DFT-r2SCAN gives orthorhombic BaVS3 (Cmc21) an electron density of states mass of 5.4 m_e, an effective density of conduction states at 300 K of 3.1e+20 per cm³, a distance to the next conduction band of its spin of 0.06 eV, a hole mass of 5.2 m_e, a hole density of states mass of 5.1 m_e and an effective density of valence states at 300 K of 2.8e+20 per cm³.
DFT-r2SCAN predicts that monoclinic Pd8Cu2Si (C2/m) has an electrons per atom (filled shells, Pd 4d) of 9.4, a band centre from the Fermi level (filled shells, Pd 4d) of -2.62 eV, an electrons per atom (filled shells, Cu 3d) of 9.8, a band centre from the Fermi level (filled shells, Cu 3d) of -2.06 eV, an electrons per atom (filled shells, Si 3p) of 2.5 and a band centre from the Fermi level (filled shells, Si 3p) of -4.65 eV.
DFT-r2SCAN predicts that Mg14AlSb (Amm2) has an interband ε2 (3 eV) of 4.3 and an interband ε2 (5 eV) of 0.97.
DFT-HSE06 gives rhombohedral CuMn3O8 (R-3m) a computed least direct gap of 1.08 eV.